Calculated properties

- wurtzite Al$_{0.67}$Sc$_{0.33}$N(0001) film sandwiched between two Al(111) electrodes under short-circuit boundary conditions, 8 cation planes thick, ordered alloy with zigzag chains of the rarer cation, fcc Al strained to fit the film, abrupt single-domain model, with 1 N added for each outermost cation at its top interface, polarized away from the top interface, planes counted from the interface that the polarization points away from: r2SCAN+rVV10 (remark: not checked against measurements; an electrode reconstructed) density of states at the Fermi level in cation plane 7 0.0077 per eV per cation, density of states at the Fermi level in cation plane 8 0.046 per eV per cation
- a shorted capacitor of tetragonal (P4mm) PbTiO3 (001) between SrO-ended SrRuO3(001) electrodes, 17 cation planes thick, ending in TiO2, cubic perovskite SrRuO3 strained to fit the film, abrupt single-domain model, with Al in place of all the outermost cations at its top interface, polarized toward the top interface, planes counted from the interface that the polarization points away from: r2SCAN+rVV10 (remark: not checked against measurements) density of states at the Fermi level in cation plane 7 3.2e-06 per eV per cation, density of states at the Fermi level in cation plane 8 6.7e-06 per eV per cation, density of states at the Fermi level in cation plane 9 6e-07 per eV per cation, density of states at the Fermi level in cation plane 10 1.2e-06 per eV per cation, density of states at the Fermi level in cation plane 11 9.9e-07 per eV per cation, density of states at the Fermi level in cation plane 12 2.4e-06 per eV per cation